{"formula": "substitutional Te on the Si site at the TiSi(010)/Si(110) interface", "case": "areal density 1.59 × 10¹⁴ cm⁻²", "xc": "HSE06 hybrid DFT", "remark": "the contact is strongly strained; an idealized interface; the same calculation in r2SCAN failed its lab check", "energy of the substitutional solute deep inside the Si region, relative to the primary interface site [eV]": 2.83, "relative energy (Si site in the 3rd Si atomic layer vs. main interface site) [eV]": 1.89, "energy of the substitutional solute in the first atomic layer on the Si side, relative to the primary interface site [eV]": 0.00, "ΔE (substituting for Si in bulk TiSi, relative to the main interface site) [eV]": 3.06}
{"formula": "indium replacing germanium or silicon at the interface of Si0.5Ge0.5 grown on (001)-oriented germanium", "case": "areal density 1.55 × 10¹⁴ cm⁻²", "xc": "HSE06 hybrid DFT", "remark": "the alloy is an ordered stand-in", "energy of the substitutional solute deep inside the Ge region, relative to the primary interface site [eV]": -0.02, "relative energy (Ge site in the 3rd Ge atomic layer vs. main interface site) [eV]": 0.00, "energy difference ΔE (substitutional site in the 2nd Ge atomic plane minus main interfacial site) [eV]": 0.01, "ΔE (substituting for Si in bulk Si0.5Ge0.5, relative to the main interface site) [eV]": 0.22}
{"formula": "N in place of Si at the interface of NiSi2(001) on Si(001)", "case": "1.69×10¹⁴ per cm²", "xc": "HSE06 hybrid DFT", "remark": "another sort of site lies lower; a nearly equal site gives another shift; this method puts another site lower; an idealized interface; the same calculation in r2SCAN failed its lab check", "relative energy (Si site in the 3rd Si atomic layer vs. main interface site) [eV]": 0.00, "energy of an interstitial at the interface relative to the main interface site [eV]": -0.53, "energy of the substitutional solute in the first atomic layer on the Si side, relative to the primary interface site [eV]": -0.06}
{"formula": "interfacial Co_Ti in the C49-TiSi2(131)/Si(111) contact", "case": "areal density 1.3 × 10¹⁴ cm⁻²", "xc": "r2SCAN meta-GGA", "remark": "another sort of site lies lower; a nearly equal site gives another shift; an idealized interface; this method failed its lab check", "energy of the substitutional solute deep inside the Si region, relative to the primary interface site [eV]": 2.39, "energy difference between the substitutional Ti site in the first atomic layer of C49-TiSi2 and the main interface site (former minus latter) [eV]": 0.00, "energy of an interstitial at the interface relative to the main interface site [eV]": -0.63, "interstitial impurity energy in bulk C49-TiSi2 relative to the main interface site [eV]": 0.07, "substitutional impurity energy on the Ti site in bulk C49-TiSi2, relative to the main interface site [eV]": 1.47}
{"formula": "Zn in place of Ga at the interface of Pt(001) on GaN(0001)", "case": "1.42×10¹⁴ per cm²", "xc": "r2SCAN meta-GGA", "remark": "a lone dopant may differ; an idealized interface; this method failed its lab check on Si and Ge", "ΔE (substituting for Ga in bulk GaN, relative to the main interface site) [eV]": 0.76, "relative energy for Ga-site substitution in the 5th GaN atomic layer (main interface site taken as zero) [eV]": 0.58, "energy on the Ga site in the third GaN atomic layer relative to the main interface site [eV]": 0.33, "total energy with the impurity replacing Ga in the first atomic layer of GaN minus that with it at the main interface site [eV]": 0.00}
{"formula": "substitutional Ge on the Si site at the WSi2(110)/Si(111) interface", "case": "areal density 1.95 × 10¹⁴ cm⁻²", "xc": "r2SCAN meta-GGA", "remark": "the contact is strongly strained; an idealized interface; this method failed its lab check", "energy of the substitutional solute deep inside the Si region, relative to the primary interface site [eV]": 0.04, "E(Si site, 6th atomic layer of Si) − E(main interface site) [eV]": 0.04, "relative energy (Si site in the 3rd Si atomic layer vs. main interface site) [eV]": 0.02, "energy difference ΔE (substitutional site in the 2nd Si atomic plane minus main interfacial site) [eV]": 0.00, "energy of the substitutional solute in the first atomic layer on the Si side, relative to the primary interface site [eV]": 0.11, "ΔE (substituting for Si in bulk WSi2, relative to the main interface site) [eV]": 0.93}
{"formula": "Ti in place of Ni at the interface of NiSi(100) on Si(111)", "case": "1.3×10¹⁴ per cm²", "xc": "r2SCAN meta-GGA", "remark": "another sort of site lies lower; the contact is strongly strained; an idealized interface; this method failed its lab check", "energy change on moving from the main interface site to an interstitial site in the bulk of silicon [eV]": 1.89, "energy of an interstitial at the interface relative to the main interface site [eV]": -0.20, "interfacial substitutional (Si site) energy offset from the main interface site [eV]": -0.21, "total energy with the impurity replacing Ni in the first atomic layer of NiSi minus that with it at the main interface site [eV]": 0.03, "ΔE vs. main interface site (Ni site, NiSi atomic layer 4) [eV]": 0.00, "ΔE (substituting for Ni in bulk NiSi, relative to the main interface site) [eV]": 0.61}
{"formula": "Sb in place of As at the interface of Al0.25Ga0.75As on GaAs(001)", "case": "1.56×10¹⁴ per cm²", "xc": "HSE06 hybrid DFT", "ΔE (substituting for As in bulk GaAs, relative to the main interface site) [eV]": 0.00, "ΔE vs. main interface site (As site, GaAs atomic layer 4) [eV]": 0.00, "solute energy relative to the main interface site (substituted for As, second atomic layer on the GaAs side) [eV]": 0.00, "ΔE (substituting for As in bulk Al0.25Ga0.75As, relative to the main interface site) [eV]": 0.07}
{"formula": "GaN(0001) contacted by Pt(001), with hydrogen in an interstitial site at the interface", "case": "areal density 1.42 × 10¹⁴ cm⁻²", "xc": "r2SCAN meta-GGA", "remark": "a lone dopant may differ; an idealized interface; this method failed its lab check on Si and Ge", "E_rel of an interstitial in the GaN interior vs. the main interface site [eV]": 2.45, "energy of an interstitial at the interface relative to the main interface site [eV]": 0.00, "energy change on moving from the main interface site to an interstitial site in the bulk of platinum [eV]": 0.80}
{"formula": "Au(001)/GaAs(001) interface with Se on the As site", "case": "areal density 1.56 × 10¹⁴ cm⁻²", "xc": "HSE06 hybrid DFT", "remark": "a lone dopant may differ; an idealized interface; the same calculation in r2SCAN failed its lab check on Si and Ge", "ΔE (substituting for As in bulk GaAs, relative to the main interface site) [eV]": 1.01, "ΔE vs. main interface site (As site, GaAs atomic layer 4) [eV]": 0.29, "solute energy relative to the main interface site (substituted for As, second atomic layer on the GaAs side) [eV]": 0.00}
{"formula": "C54-TiSi2(010) contact on Si(001) with B_Si at the interface", "case": "areal density 1.35 × 10¹⁴ cm⁻²", "xc": "r2SCAN meta-GGA", "remark": "another sort of site lies lower; the contact is strongly strained; an idealized interface; this method failed its lab check", "energy of the substitutional solute deep inside the Si region, relative to the primary interface site [eV]": 1.00, "relative energy (Si site in the 7th atomic layer of Si vs. main interface site) [eV]": 0.79, "relative energy (Si site in the 3rd Si atomic layer vs. main interface site) [eV]": 0.39, "energy difference ΔE (substitutional site in the 2nd Si atomic plane minus main interfacial site) [eV]": 0.00, "energy of the substitutional solute in the first atomic layer on the Si side, relative to the primary interface site [eV]": 0.49, "energy of an interstitial at the interface relative to the main interface site [eV]": 0.10}
{"formula": "substitutional C on the Ge/Si site at the C49-TiSi2(010)/Si0.5Ge0.5(001) interface", "case": "areal density 1.62 × 10¹⁴ cm⁻²", "xc": "r2SCAN meta-GGA", "remark": "another sort of site lies lower; a lone dopant may differ; an idealized interface; this method failed its lab check", "ΔE (substituting for Ge in bulk Si0.5Ge0.5, relative to the main interface site) [eV]": 0.93, "ΔE (substituting for Si in bulk Si0.5Ge0.5, relative to the main interface site) [eV]": 0.93, "relative energy (Ge-site substitution in the 6th Si0.5Ge0.5 atomic layer vs. main interfacial site) [eV]": 0.95, "energy on the Si site in the third Si0.5Ge0.5 atomic layer relative to the main interface site [eV]": 0.57, "total energy with the impurity replacing Ge in the first atomic layer of Si0.5Ge0.5 minus that with it at the main interface site [eV]": 0.52, "interfacial substitutional (Ge site) energy offset from the main interface site [eV]": 0.19}
{"formula": "Sb_Si at the graded SiO2/Si(110) interface", "case": "areal density 1.59 × 10¹⁴ cm⁻²", "xc": "r2SCAN meta-GGA", "remark": "another sort of site lies lower; a nearly equal site gives another shift; energies inside the oxide are probably several eV too high; an idealized interface; this method failed its lab check", "energy of the substitutional solute deep inside the Si region, relative to the primary interface site [eV]": 0.10, "energy change on moving the impurity from the main interface site to a lattice site in the fifth silicon atomic layer [eV]": 0.12, "energy difference ΔE (substitutional site in the 2nd Si atomic plane minus main interfacial site) [eV]": 0.00, "energy of the substitutional solute in the first atomic layer on the Si side, relative to the primary interface site [eV]": 1.08, "interfacial substitutional (O site) energy offset from the main interface site [eV]": -0.12, "ΔE (substituting for O in bulk SiO2, relative to the main interface site) [eV]": 1.20}
{"formula": "tellurium replacing germanium or silicon at the interface of CoSi2(001) on Si0.5Ge0.5(001)", "case": "areal density 1.62 × 10¹⁴ cm⁻²", "xc": "HSE06 hybrid DFT", "remark": "the contact is strongly strained; a lone dopant may differ; an idealized interface; the same calculation in r2SCAN failed its lab check", "ΔE (substituting for Si in bulk Si0.5Ge0.5, relative to the main interface site) [eV]": 1.19, "energy on the Si site in the third Si0.5Ge0.5 atomic layer relative to the main interface site [eV]": 0.92, "total energy with the impurity replacing Si in the first atomic layer of CoSi2 minus that with it at the main interface site [eV]": 0.00, "ΔE (substituting for Si in bulk CoSi2, relative to the main interface site) [eV]": 0.63}
{"formula": "interfacial Y_Ti in the C49-TiSi2(021)/Si(110) contact", "case": "areal density 1.19 × 10¹⁴ cm⁻²", "xc": "HSE06 hybrid DFT", "remark": "the contact is strongly strained; an idealized interface; the same calculation in r2SCAN failed its lab check", "relative energy of the substitutional impurity on the Ti site in the third atomic layer of C49-TiSi2, referenced to the main interface site [eV]": 0.00, "substitutional impurity energy on the Ti site in bulk C49-TiSi2, relative to the main interface site [eV]": 1.81}
{"formula": "PtSi(001) contact to Si(001) with aluminum substituted for silicon at the interface", "case": "areal density 0.84 × 10¹⁴ cm⁻²", "xc": "r2SCAN meta-GGA", "remark": "an idealized interface; this method failed its lab check", "energy of the substitutional solute deep inside the Si region, relative to the primary interface site [eV]": 2.02, "relative energy (Si site in the 7th atomic layer of Si vs. main interface site) [eV]": 2.01, "relative energy (Si site in the 3rd Si atomic layer vs. main interface site) [eV]": 1.61, "energy of the substitutional solute in the first atomic layer on the Si side, relative to the primary interface site [eV]": 0.82, "solute energy relative to the main interface site (substituted for Si, second atomic layer on the PtSi side) [eV]": 0.27, "ΔE vs. main interface site (Si site, PtSi atomic layer 4) [eV]": 0.00}
{"formula": "substitutional N on the Si site at the PtSi(110)/Si(111) interface", "case": "areal density 1.3 × 10¹⁴ cm⁻²", "xc": "r2SCAN meta-GGA", "remark": "another sort of site lies lower; an idealized interface; this method failed its lab check", "energy change on moving from the main interface site to an interstitial site in the bulk of silicon [eV]": 1.28, "energy of the substitutional solute deep inside the Si region, relative to the primary interface site [eV]": 1.54, "E(Si site, 6th atomic layer of Si) − E(main interface site) [eV]": 1.55, "relative energy (Si site in the 3rd Si atomic layer vs. main interface site) [eV]": 1.41, "energy difference ΔE (substitutional site in the 2nd Si atomic plane minus main interfacial site) [eV]": 0.22, "energy of the substitutional solute in the first atomic layer on the Si side, relative to the primary interface site [eV]": 0.61}
{"formula": "H interstitial at the interface between Si0.75Ge0.25 and the Si(001) substrate", "case": "areal density 1.69 × 10¹⁴ cm⁻²", "xc": "HSE06 hybrid DFT", "remark": "the alloy is an ordered stand-in", "energy change on moving from the main interface site to an interstitial site in the bulk of silicon [eV]": 0.02, "energy of an interstitial at the interface relative to the main interface site [eV]": 0.00, "E_rel of an interstitial in the Si0.75Ge0.25 interior vs. the main interface site [eV]": 0.02}
{"formula": "Pt in place of Ni at the interface of NiSi(101) on Si(111)", "case": "1.95×10¹⁴ per cm²", "xc": "r2SCAN meta-GGA", "remark": "an idealized interface; this method failed its lab check", "energy of the substitutional solute deep inside the Si region, relative to the primary interface site [eV]": 1.88, "solute energy relative to the main interface site (substituted for Ni, second atomic layer on the NiSi side) [eV]": 0.00, "ΔE (substituting for Ni in bulk NiSi, relative to the main interface site) [eV]": 0.28}
{"formula": "NiSi2(110) contact to Si(110) with arsenic substituted for silicon at the interface", "case": "areal density 1.59 × 10¹⁴ cm⁻²", "xc": "HSE06 hybrid DFT", "remark": "a nearly equal site gives another shift; an idealized interface; the same calculation in r2SCAN failed its lab check", "energy of the substitutional solute deep inside the Si region, relative to the primary interface site [eV]": 0.61, "relative energy (Si site in the 3rd Si atomic layer vs. main interface site) [eV]": 0.33, "energy difference ΔE (substitutional site in the 2nd Si atomic plane minus main interfacial site) [eV]": 0.00, "energy of the substitutional solute in the first atomic layer on the Si side, relative to the primary interface site [eV]": 0.06, "ΔE (substituting for Si in bulk NiSi2, relative to the main interface site) [eV]": 0.76}
{"formula": "Y_Ti substitutional defect at the interface between Ti5Si3(10-11) and Si(001)", "case": "areal density 1.69 × 10¹⁴ cm⁻²", "xc": "r2SCAN meta-GGA", "remark": "the contact is strongly strained; an idealized interface; this method failed its lab check", "energy change on moving from the main interface site to an interstitial site in the bulk of silicon [eV]": 4.19, "total energy with the impurity replacing Ti in the first atomic layer of Ti5Si3 minus that with it at the main interface site [eV]": 0.00, "energy on the Ti site in the third Ti5Si3 atomic layer relative to the main interface site [eV]": 0.80, "ΔE (substituting for Ti in bulk Ti5Si3, relative to the main interface site) [eV]": 1.35}
{"formula": "Ge on (110) Si with Ga substitution for either Ge or Si at the interface", "case": "areal density 1.59 × 10¹⁴ cm⁻²", "xc": "r2SCAN meta-GGA", "energy difference ΔE (substitutional site in the 2nd Ge atomic plane minus main interfacial site) [eV]": 0.00, "energy of the substitutional solute deep inside the Ge region, relative to the primary interface site [eV]": -0.07}
{"formula": "Sn-doped type-B CoSi2/Si(111) interface (Sn on Si site)", "case": "areal density 1.95 × 10¹⁴ cm⁻²", "xc": "r2SCAN meta-GGA", "remark": "the contact is strongly strained; an idealized interface; this method failed its lab check", "energy of the substitutional solute deep inside the Si region, relative to the primary interface site [eV]": 0.31, "E(Si site, 6th atomic layer of Si) − E(main interface site) [eV]": 0.31, "relative energy (Si site in the 3rd Si atomic layer vs. main interface site) [eV]": 0.32, "energy difference ΔE (substitutional site in the 2nd Si atomic plane minus main interfacial site) [eV]": 0.05, "energy of the substitutional solute in the first atomic layer on the Si side, relative to the primary interface site [eV]": 0.00, "total energy with the impurity replacing Si in the first atomic layer of CoSi2 minus that with it at the main interface site [eV]": 0.74}
{"formula": "Se in place of Si at the interface of C49-TiSi2(021) on Si(110)", "case": "1.19×10¹⁴ per cm²", "xc": "HSE06 hybrid DFT", "remark": "another sort of site lies lower; the contact is strongly strained; an idealized interface; the same calculation in r2SCAN failed its lab check", "energy of the substitutional solute deep inside the Si region, relative to the primary interface site [eV]": 2.33, "relative energy (Si site in the 3rd Si atomic layer vs. main interface site) [eV]": 1.38, "energy of the substitutional solute in the first atomic layer on the Si side, relative to the primary interface site [eV]": 0.00, "energy of an interstitial at the interface relative to the main interface site [eV]": -0.58, "substitutional impurity energy on the Si site in bulk C49-TiSi2, relative to the main interface site [eV]": 1.52}
{"formula": "Sc_Ni substitutional defect at the interface between NiSi(010) and Si(001)", "case": "areal density 1.69 × 10¹⁴ cm⁻²", "xc": "HSE06 hybrid DFT", "remark": "another sort of site lies lower; a lone dopant may differ; an idealized interface; the same calculation in r2SCAN failed its lab check", "solute energy relative to the main interface site (substituted for Ni, second atomic layer on the NiSi side) [eV]": 0.00, "energy on the Si site in the third NiSi atomic layer relative to the main interface site [eV]": -0.36, "ΔE (substituting for Ni in bulk NiSi, relative to the main interface site) [eV]": 1.76}
{"formula": "Pd_Mo substitutional defect at the interface between MoSi2(110) and Si(001)", "case": "areal density 1.12 × 10¹⁴ cm⁻²", "xc": "r2SCAN meta-GGA", "remark": "another sort of site lies lower; a nearly equal site gives another shift; an idealized interface; this method failed its lab check", "energy change on moving from the main interface site to an interstitial site in the bulk of silicon [eV]": 1.15, "total energy with the impurity replacing Si in the first atomic layer of MoSi2 minus that with it at the main interface site [eV]": -0.68, "energy of an interstitial at the interface relative to the main interface site [eV]": -0.80, "solute energy relative to the main interface site (substituted for Mo, second atomic layer on the MoSi2 side) [eV]": 0.00, "ΔE (substituting for Mo in bulk MoSi2, relative to the main interface site) [eV]": 1.40}
{"formula": "lead substituted for germanium or silicon at the interface of Si0.5Ge0.5 grown on Si(001)", "case": "areal density 1.69 × 10¹⁴ cm⁻²", "xc": "HSE06 hybrid DFT", "remark": "the alloy is an ordered stand-in", "energy of the substitutional solute deep inside the Si region, relative to the primary interface site [eV]": 0.05, "energy of the substitutional solute in the first atomic layer on the Si side, relative to the primary interface site [eV]": 0.00, "solute energy relative to the main interface site (substituted for Ge, second atomic layer on the Si0.5Ge0.5 side) [eV]": 0.01, "ΔE (substituting for Si in bulk Si0.5Ge0.5, relative to the main interface site) [eV]": 0.01}
{"formula": "Ag(110)/GaAs(110) interface with Mg on the Ga site", "case": "areal density 2.2 × 10¹⁴ cm⁻²", "xc": "r2SCAN meta-GGA", "remark": "an idealized interface; this method failed its lab check on Si and Ge", "ΔE (substituting for Ga in bulk GaAs, relative to the main interface site) [eV]": 0.66, "relative energy for Ga-site substitution in the 5th GaAs atomic layer (main interface site taken as zero) [eV]": 0.53, "solute energy relative to the main interface site (substituted for Ga, second atomic layer on the GaAs side) [eV]": 0.13, "total energy with the impurity replacing Ga in the first atomic layer of GaAs minus that with it at the main interface site [eV]": 0.00}
{"formula": "NiSi(001) contact to Si(001) with arsenic substituted for silicon at the interface", "case": "areal density 1.12 × 10¹⁴ cm⁻²", "xc": "HSE06 hybrid DFT", "remark": "the contact is strongly strained; an idealized interface; the same calculation in r2SCAN failed its lab check", "energy of the substitutional solute deep inside the Si region, relative to the primary interface site [eV]": 0.94, "relative energy (Si site in the 3rd Si atomic layer vs. main interface site) [eV]": 0.15, "energy difference ΔE (substitutional site in the 2nd Si atomic plane minus main interfacial site) [eV]": -0.03, "energy of the substitutional solute in the first atomic layer on the Si side, relative to the primary interface site [eV]": 0.00, "ΔE (substituting for Si in bulk NiSi, relative to the main interface site) [eV]": 1.08}
{"formula": "Al-doped type-B NiSi2/Si(111) interface (Al on Si site)", "case": "areal density 1.95 × 10¹⁴ cm⁻²", "xc": "r2SCAN meta-GGA", "remark": "an idealized interface; this method failed its lab check", "ΔE (substituting for Si in bulk NiSi2, relative to the main interface site) [eV]": -0.47}
{"formula": "Bi in place of Si at the interface of C49-TiSi2(021) on Si(110)", "case": "1.19×10¹⁴ per cm²", "xc": "HSE06 hybrid DFT", "remark": "the contact is strongly strained; an idealized interface; the same calculation in r2SCAN failed its lab check", "energy of the substitutional solute deep inside the Si region, relative to the primary interface site [eV]": 1.69, "relative energy (Si site in the 3rd Si atomic layer vs. main interface site) [eV]": 1.14, "energy of the substitutional solute in the first atomic layer on the Si side, relative to the primary interface site [eV]": 0.00, "substitutional impurity energy on the Si site in bulk C49-TiSi2, relative to the main interface site [eV]": 2.25}
{"formula": "P_Si at the graded SiO2/Si(001) interface", "case": "areal density 1.69 × 10¹⁴ cm⁻²", "xc": "r2SCAN meta-GGA", "remark": "energies inside the oxide are probably several eV too high; an idealized interface; this method failed its lab check", "energy of the substitutional solute deep inside the Si region, relative to the primary interface site [eV]": 0.16, "E(Si site, 6th atomic layer of Si) − E(main interface site) [eV]": 0.20, "relative energy (Si site in the 3rd Si atomic layer vs. main interface site) [eV]": 0.11, "energy difference ΔE (substitutional site in the 2nd Si atomic plane minus main interfacial site) [eV]": 0.00, "energy of the substitutional solute in the first atomic layer on the Si side, relative to the primary interface site [eV]": 1.34, "ΔE (substituting for Si in bulk SiO2, relative to the main interface site) [eV]": 4.79}